Q: What does r²SCAN, harmonic give for Lu$_2$UO$_6$ (space group P4$_2$/mnm)?
A: The min. optical phonon freq. at Γ (DFT-r2SCAN, neg. if imag.) is 70 1/cm, the frequency of the top phonon branch at Γ at the r2SCAN level, ignoring LO-TO splitting is 744 1/cm, the lowest phonon frequency at cell-doubling wave vectors from r2SCAN (negative values denote imaginary modes) is 41 1/cm, the frequency of the leading phonon instability in r²SCAN (negative, 0 if no mode is unstable) is 0 1/cm, the highest lattice vibrational frequency from the r2SCAN meta-GGA is 744 1/cm and the average phonon frequency ⟨ω⟩ calculated with r2SCAN is 311 1/cm.